Computed values

When (cyclopentadienyl)tris(dimethylamido)hafnium adsorbed on a full inhibitor layer of diethyl sulfide (bound by Et2S → C2H5S* + C2H5*; 2.7 per nm²), less one molecule per cell, on clean W(110) (cell footprint 1.48 nm²) is calculated with r2SCAN+rVV10 (remark: the inhibitors move aside, over an unknown barrier), the shortest distance from the molecule's C to the surface's W is 2.15 Å, the height of the precursor Hf atom above the topmost heavy atom of the undisturbed layer is 0.1 Å and the net Bader charge of the adsorbed molecule is -1.04 e.